Calculated properties

At the r2SCAN+U level, NaMnFe3W2O12 in R3 shows a largest atom-resolved magnetic moment of 4.24 μB, a saturation magnetization of 0.00 T and a FM stabilisation energy against the most favourable competing order of -185 meV per magnetic atom.
At the r2SCAN+rVV10 level, Ga₃InS₆ in P1 shows a mass density of 3.84 g cm⁻³, an E_compound − E_competing phases of 14 meV/atom and a cohesive energy of 3.82 eV atom⁻¹.